Computed values

Formula, Space group, Theory, Result
LaSeF, P-6m2, r2SCAN meta-GGA, "electrons per atom (filled shells, F 2p) 5.4; band centre from the valence band top (filled shells, F 2p) -5.37 eV"
Na2PbBr4, Cmmm, r²SCAN+rVV10, "electrons per atom (filled shells, Pb 6s) 2.0; band centre from the valence band top (filled shells, Pb 6s) -6.33 eV; electrons per atom (filled shells, Pb 6p) 1.4; electrons per atom (filled shells, Br 4p) 5.5; band centre from the valence band top (filled shells, Br 4p) -1.75 eV"
Sc6Zr2N, C2/c, r2SCAN meta-GGA, "electrons per atom (filled shells, Sc 3d) 1.7; band centre from the Fermi level (filled shells, Sc 3d) -1.18 eV; electrons per atom (filled shells, Zr 4d) 3.2; band centre from the Fermi level (filled shells, Zr 4d) -1.13 eV; electrons per atom (filled shells, N 2p) 4.3; band centre from the Fermi level (filled shells, N 2p) -4.26 eV"
Eu3Ni13B2, P6/mmm, r2SCAN meta-GGA, "electrons per atom (filled shells, Eu 5d) 2.2; band centre from the Fermi level (filled shells, Eu 5d) -3.04 eV; electrons per atom (filled shells, Eu 4f) 6.7; band centre from the Fermi level (filled shells, Eu 4f) -0.41 eV; electrons per atom (filled shells, Ni 3d) 8.8; band centre from the Fermi level (filled shells, Ni 3d) -2.01 eV"
Mg2Si2As3P, C2, r2SCAN meta-GGA, "electrons per atom (filled shells, Si 3p) 2.4; electrons per atom (filled shells, As 4s) 1.6; band centre from the valence band top (filled shells, As 4s) -10.46 eV; electrons per atom (filled shells, As 4p) 4.1; band centre from the valence band top (filled shells, As 4p) -2.28 eV; electrons per atom (filled shells, P 3p) 4.2"
PaTa3O10, Fddd, r2SCAN meta-GGA, "electrons per atom (filled shells, Pa 6d) 1.5; band centre from the valence band top (filled shells, Pa 6d) -2.90 eV; electrons per atom (filled shells, Pa 5f) 1.6; band centre from the valence band top (filled shells, Pa 5f) -1.48 eV; electrons per atom (filled shells, Ta 5d) 2.2; band centre from the valence band top (filled shells, Ta 5d) -3.84 eV"
Tl2CdP2O7, C2/c, r2SCAN meta-GGA, "electrons per atom (filled shells, Tl 6s) 1.9; band centre from the valence band top (filled shells, Tl 6s) -2.33 eV; electrons per atom (filled shells, Tl 6p) 0.5; band centre from the valence band top (filled shells, Tl 6p) -3.16 eV; electrons per atom (filled shells, Cd 4d) 10; band centre from the valence band top (filled shells, Cd 4d) -6.14 eV"
NaIr4S8, Cm, r2SCAN meta-GGA, "electrons per atom (filled shells, Ir 5d) 7.5; band centre from the Fermi level (filled shells, Ir 5d) -3.05 eV; electrons per atom (filled shells, S 3p) 4.4; band centre from the Fermi level (filled shells, S 3p) -4.03 eV"